Computed values

orthorhombic SrIrO3, dilute Mn impurity by r2SCAN meta-GGA (remark: it replaces Ir) -> dissolution enthalpy under solute-saturated conditions 0.09 eV, ΔV on adding the solute -3.2 Å³ per solute atom, impurity magnetic moment -3.2 μB
YNiGa2 (#63), dilute V impurity by r2SCAN meta-GGA (remark: it replaces Ga) -> dissolution enthalpy under solute-saturated conditions 0.80 eV, ΔV on adding the solute 1.9 Å³ per solute atom, impurity magnetic moment 1.8 μB
delta-Ni2Si, dilute Au impurity by r2SCAN meta-GGA (remark: it replaces Si) -> dissolution enthalpy under solute-saturated conditions 1.05 eV, ΔV on adding the solute 7.8 Å³ per solute atom
rock-salt SnTe (Fm-3m), dilute Mn solute by r2SCAN+rVV10 (remark: it replaces Sn) -> dissolution enthalpy under solute-saturated conditions 0.33 eV, ΔV on adding the solute -15.0 Å³ per solute atom, impurity magnetic moment 4.5 μB